Formula; Symmetry; Functional; Remark; Mean AM spin splitting at the HSE06 level [eV]
orthorhombic PbCu2O3; Cmme; a test of r²SCAN's magnetic order (no splitting calculated); -; 0.000
orthorhombic MnVI4; Fdd2; HSE06; -; 0.045
tetragonal Y2Fe2O5F2; I4_1/amd; HSE06; -; 0.121
tetragonal BaCu2O3; I4_1/amd; a test of r²SCAN's magnetic order (no splitting calculated); not an altermagnet; 0.000
monoclinic Co2O(PO4); C2/c; a study of an altermagnet's splitting in HSE06 (with r²SCAN's k-mesh correction); from a coarse k-mesh; 0.078
monoclinic MnFeF6; P2_1/c; a test of r²SCAN+U's magnetic order (no splitting calculated); not an altermagnet; 0.000
monoclinic Cu2O(SeO4); C2/c; HSE06; -; 0.078
tetragonal Cd4MnTeSe4; I-4; a test of r²SCAN+rVV10's magnetic order (no splitting calculated); not an altermagnet; 0.000
KCoO2; I-42d; HSE06; -; 0.017
tetragonal PtRuO4; I4_1md; HSE06; -; 0.122
rhombohedral FeInO3; R32; HSE06; -; 0.063
tetragonal CuAl2O4 (copper aluminate); P4_2/mcm; a test of r²SCAN+U+rVV10's magnetic order (no splitting calculated); not an altermagnet, but too close in energy to one to be ranked; 0.000
orthorhombic K2CuCo2(SH)S3; Aem2; a study of an altermagnet's splitting in HSE06 (with r²SCAN's k-mesh correction); from a coarse k-mesh; 0.073
orthorhombic FeSiN2; Pna2_1; HSE06; -; 0.017
triclinic V4Mo2O13; P1; a test of r²SCAN+U's magnetic order (no splitting calculated); not an altermagnet; 0.000
tetragonal Mn2ZrO6; P4_2/mnm; a test of r²SCAN's magnetic order (no splitting calculated); not an altermagnet; 0.000
monoclinic FeAlVO5; C2/c; a test of r²SCAN+U's magnetic order (no splitting calculated); not an altermagnet; 0.000
orthorhombic Mn9Te2Cl16; Pnnm; a study of an altermagnet's splitting in HSE06 (with r²SCAN+rVV10's k-mesh correction); from a coarse k-mesh; 0.110
LiNbO3-type FeScO3; R3c; HSE06; -; 0.029
CuP2O6; C2/c; a study of an altermagnet's splitting in HSE06 (with r²SCAN's k-mesh correction); from a coarse k-mesh; 0.019
orthoferrite YbFeO3; Pnma; HSE06; -; 0.025
tetragonal Li2Ba2Mn6P4OSe2; I4/mmm; a study of an altermagnet's splitting in HSE06 (with r²SCAN's k-mesh correction); from a coarse k-mesh; 0.090
alpha-manganese dioxide; -; a study of an altermagnet's splitting in HSE06 (with r²SCAN's k-mesh correction); from a coarse k-mesh; 0.083
rutile-type chromium dioxide; -; a test of r²SCAN+U's magnetic order (no splitting calculated); -; 0.000